formula & symmetry & method & field gradient Vzz (I) [×10²¹ V/m²] & field gradient's asymmetry (I) & quadrupole coupling size (I) [MHz] & highest NQR line (I) [MHz] \\
\hline
C$_3$H$_{11}$IN$_2$ & P2$_1$/c, no. 14 & r2SCAN+rVV10 & 4.72 & 0.90 & 78.6 & 21.1 \\